{"compound": "tetragonal Ba2YCu3O6", "method": "DFT-r2SCAN", "formation energy [eV per atom]": -2.1}